formula & symmetry & system & theory & remark & result \\
\hline
TiN (100), bare & - & reaction [C2HN3]H* + RuO4 → [C2HN3]ORuO2(OH)* at a full inhibitor layer of 1,2,4-triazole (bound by triazole → C2H2N3* + ½ H2; 5.6 per nm²), 10 Pa gas pressure, 1.78 nm² cell & transition-state theory on rev-vdW-DF2//r²SCAN+rVV10 & not checked against measurements; with estimated vibrations & log10(net TOF / s⁻¹) at 150 °C, without competing reactions -14.4; log10(net TOF / s⁻¹) at 250 °C, without competing reactions -11.6; log10(net TOF / s⁻¹) at 350 °C, without competing reactions -9.7 \\
initially pristine α-MoO$_3$(010) with HF adsorbed at 5.4 nm⁻² & - & lateral cell area of 1.29 nm² & r²SCAN+rVV10 & a rebuilt layer, which a real surface needn't reach; the slab may be too thin & mean Bader charge of added F bonded to 1 Mo -0.60 e; mean length of the F-Mo bonds formed by added F with Mo coordination number 1 1.856 Å \\
gaseous CoH2 & - & name: cobalt dihydride & binary-encounter-Bethe (BEB) theory on Hartree-Fock orbitals with an ωB97M-V threshold & not checked against measurements; its ionization threshold is unsure; Hartree-Fock's electronic state may differ from DFT's & 12 eV total electron ionisation (EI) cross-section 0.292 Å²; 15 eV total electron ionisation (EI) cross-section 1.04 Å²; 20 eV total electron ionisation (EI) cross-section 2.10 Å²; 30 eV total electron ionisation (EI) cross-section 3.41 Å²; 50 eV total electron ionisation (EI) cross-section 4.25 Å²; 70 eV total electron ionisation (EI) cross-section 4.35 Å² \\
alpha-quartz SiO$_2$ & P3$_2$21 & Ga-P pair (Ga$_{Si}$–P$_{Si}$), charge -1, spin 1/2, about C1 symmetry, nucleus: O with 1 Si at 1.61 Å and 1 P at 1.69 Å, 1.69 Å from the atom with the most spin & r²SCAN on HSE06 geometries & this charge is never the stable one & ¹⁷O quadrupolar coupling constant C$_Q$ -5.85 MHz; site spin magnetisation (Voronoi-cell integration) 0.174 electrons \\
bare Ru(0001) surface & - & Cl atom (bonded to 3 Ru of the surface) of adsorbed atomic Cl, surface coverage 0.99 nm⁻² & r²SCAN+rVV10 & - & shortest Cl–Ru bond length to the surface 2.47 Å; longest Cl–Ru(surf) bond length 2.48 Å; vertical position with respect to the top non-H surface atom prior to adsorption 1.9 Å \\
electron-induced dipolar dissociation of gaseous RhO(OH) into RhO⁺ and OH⁻ & - & - & r²SCAN-D4//ωB97X-D3(BJ) & not checked against measurements & 0 K thermochemical limit for the reaction 10.51 eV \\
CH$_3$NC(CH$_3$)N* ⟶ CH$_3$CNCH$_3$* + N* dissociation on the mixed Ru/Si-terminated (110) facet of RuSi (CsCl type) & - & - & RPBE//rev-vdW-DF2 & not checked against measurements & ΔE$_{rxn}$ (species adsorbed separately) 0.23 eV \\
gas-phase reaction Si(CH3)3(N(CH3)2) → Si(CH2)(CH3)(N(CH3)2) + CH4 & - & - & rev-vdW-DF2//PBE0-D3(BJ) & not checked against measurements & molar reaction enthalpy at 298 K 183.9 kJ mol⁻¹ \\
OH/NH-covered β-Si$_3$N$_4$(0001), with 6.0 OH nm⁻² and 6.0 NH nm⁻² & - & reaction O-H* + MoF6 → O-MoF5* + HF, lateral cell area: 1.50 nm² & HSE06-D3(BJ)//r²SCAN+rVV10 & not checked against measurements; the slab has a lower form & E(adsorbed products) − E(separated reactants) -0.41 eV; reaction energy from the separated reactants to the separated products -0.34 eV; energy of desorption of the volatile product 0.07 eV \\
bare Ge(100) p(2×2) surface with tilted dimers & - & Si atom (in ClH2Si; bonded to 2 H and Cl, and to Ge of the surface) of reacted SiH2Cl2 (split into ClH2Si (on Ge) and Cl (on Ge)), surface coverage 0.78 nm⁻² & PBEsol ΔSCF on r²SCAN+rVV10 geometries & not checked against measurements; other products may be lower & E$_B$(Si 2p3/2) − E$_B$(Si 2p3/2, Si bonded to 2 H and 2 Cl in SiH$_2$Cl$_2$ gas) -3.11 eV \\
amorphous phase of In-Ga-Zn-O with 2:1:1 cation stoichiometry & - & O atom (bonded to 2 In and 1 Ga; 2.78 Å from the defect) at interstitial H (charge +1; as a hydroxyl; nearest metals Ga at 2.3 Å, Zn at 2.5 Å, In at 2.7 Å, Ga at 2.7 Å and Zn at 2.8 Å) & HSE06 on r²SCAN geometries & such values missed their lab check; a learned potential made the glass & ¹⁷O quadrupole coupling C_Q (eQV_zz/h) 5.64 MHz \\
the aqueous cleavage of the Ge-Si bond of GeH(GeH3)2-SiH3 (a cluster model of SiGe) by F⁻ & - & 3 further explicit waters, etchant at 1 mol/L, direct path with no adduct & r²SCAN-D4/SMD//B3LYP-D4 & this method missed its lab check; the change with temperature is unreliable; ωB97M-V's barriers for Ge and SiGe are far above those from measured etch rates & log10 of the Eyring rate constant per bond (s⁻¹) at 80 °C and 1 M etchant -15.3 \\
bare TiN(100) versus amorphous SiO2 with 4.1 OH per nm² & - & initial uptake of tetrakis(dimethylamido)molybdenum after the inhibitor (dimethylamino)trimethylsilane (100 Pa; a full layer wherever it stays), precursor at 10 Pa & transition-state theory on r²SCAN+rVV10 (no better than guessing on published processes) & this method missed its lab check on sticking probabilities; first steps on ideal surfaces, not a film's selectivity; one patch of a glass that a learned potential made; the slab has a lower form; this approach missed its lab check on selectivity; uptake on SiO2 is rough; uptake on TiN(100) may be too high & log10(rate on TiN(100) / rate on SiO$_2$) at 150 °C 32.8; log10(rate on TiN(100) / rate on SiO$_2$) at 250 °C 28.2 \\
W on Ta's site in amorphous Ru50Ta50 & - & mean over sites & DFT (r2SCAN) & this method missed its lab check; a learned potential made the glass; only 1 site gave a value; sites were chosen for an easy hop of the host's atom & E$_a$(vacancy hop) − E$_a$(Ta self-hop), from barrier difference minus vacancy binding 0.10 eV \\
amorphous InGaZnO4 of low density (4.75 g/cm³) & - & In atom (bonded to 5 O; 2.61 Å from the defect) at interstitial H (charge -1; as a hydroxyl; nearest metals Ga at 2.4 Å, In at 2.5 Å, In at 2.6 Å, In at 2.8 Å and Ga at 3.0 Å) & HSE06 on r²SCAN geometries & such values missed their lab check, which had only other elements; a learned potential made the glass; it may ionize in a larger cell; metals trap two of the electrons, and in HSE06 such forms are almost never as stable as charge +1 & ¹¹⁵In C_Q -186 MHz \\
OH-terminated Cu$_2$O(100) (5.6 bridging groups per nm², a model for native Cu oxide) relative to OH-terminated amorphous SiO$_2$ (4.1 groups per nm²) & - & initial uptake of tricarbonyl(trimethylenemethane)ruthenium after the inhibitor butylphosphonic acid (100 Pa; a layer with a one-molecule gap in each cell wherever it stays), partial pressure of the precursor: 10 Pa & transition-state theory on rev-vdW-DF2//r²SCAN+rVV10 (no better than guessing on published processes) & this method missed its lab check on sticking probabilities; first steps on ideal surfaces, not a film's selectivity; one patch of a glass that a learned potential made; the reference surface relaxed to a lower form; the slab has a lower form; this approach missed its lab check on selectivity; uptake on SiO2 may be too high; uptake on oxidised Cu is rough & log₁₀ of the uptake-rate ratio of oxidized Cu to SiO$_2$ at 150 °C -29.8; log₁₀ of the uptake-rate ratio of oxidized Cu to SiO$_2$ at 250 °C -24.0; log₁₀ of the uptake-rate ratio of oxidized Cu to SiO$_2$ at 350 °C -20.1 \\
unsupported (011) nanosheet comprising 12 cationic layers of orthorhombic Pca21-HfO$_2$ & - & polar c axis, bare surfaces & one-shot HSE06 on r²SCAN+rVV10 orbitals and geometries & not checked against measurements & E(parent bulk) − E(monoclinic P21/c bulk) 71.9 meV per cation \\
beta-SiC & - & Ta-on-Si substitution, charge +1, defect conc. 1E20 cm-3, w/o free-carrier scattering & r²SCAN + T-matrix and Boltzmann transport & this method missed its lab check on dopants that give free carriers; the defect's scattering is probably a little low & lattice thermal conductivity at 300 K with defect scattering from force-constant changes only 333 W m⁻¹ K⁻¹ \\
bare Mo(110) & - & trimethylindium adsorbed on a full inhibitor layer of (dimethylamino)trimethylsilane (bound by SiMe3(NMe2) → SiC5H14N* + ½ H2; 2.0 per nm²), 1.54 nm² cell & transition-state theory on optB88-vdW//r²SCAN+rVV10 & not checked against measurements; with estimated vibrations & activation energy for molecular desorption from the Arrhenius equation at 250 °C 0.42 eV; log10 k$_{des}$ (k$_{des}$ in s⁻¹) for desorption of the intact molecule at 150 °C 11.3; log10 k$_{des}$ (k$_{des}$ in s⁻¹) for desorption of the intact molecule at 250 °C 12.2; log10 k$_{des}$ (k$_{des}$ in s⁻¹) for desorption of the intact molecule at 350 °C 12.9 \\
perovskite BaTiO$_3$ with 4 Ti replaced by Hf in a supercell of 8 formula units & - & one SQS supercell, zero stress, Cc symmetry, a$_{pc}$ ≤ b$_{pc}$ ≤ c$_{pc}$ & DFT-PBEsol & not checked against measurements; includes local shifts around the defects & mean polar displacement Δ_Ti along a 0.073 Å; avg. Ti polar shift ∥ b 0.086 Å; average Ti polar off-centering along c 0.086 Å \\
bare RuAl(110) & - & F atom (in C4F3; bonded to C; F-C 1.34 Å) of reacted hexafluorobutadiene (split into 3 × F (on Al and Ru) and C4F3 (on Al and Ru)), coverage 1.00 per nm² & r²SCAN+rVV10 & other products may be lower & vertical position with respect to the top non-H surface atom prior to adsorption 3.3 Å \\
the aqueous cleavage of the Si-O bond of SiF3-OAs(OH)2 (a cluster model of arsenic-doped oxide) by water & - & 3 further explicit waters, in pure water, associative path & LC-ωPBE-D3(BJ)/SMD//B3LYP-D4 & this method missed its lab check & Gibbs free energy of activation ΔG‡ at 25 °C for the greatest climb from the reactants or any previously reached minimum 27.9 kJ mol⁻¹; base-10 logarithm of the per-bond Eyring rate (s⁻¹) in neat water at 25 °C 7.9 \\
gas-phase dissociative electron attachment e⁻ + ZrCl2(NMe2)2 → ZrCl(NMe2)2⁻ + Cl & - & - & r²SCAN-D4//ωB97X-D3(BJ) & not checked against measurements & 0 K thermochemical limit for the reaction 4.94 eV \\
F on O's site in amorphous In-Ga-Zn oxide (In:Ga:Zn = 1:2:1) & - & at an O site originally bonded to Ga at 1.85 Å, Zn at 1.94 Å, In at 2.27 Å, Fermi level at the conduction band minimum, against ½F2 and ½O2 & HSE06 (relaxed in HSE06) & a learned potential made the glass; not checked against measurements; one site in one model & defect formation energy E^f[X^q] for q = +1 -0.92 eV; defect formation energy E^f[X^q] for q = -1 0.32 eV \\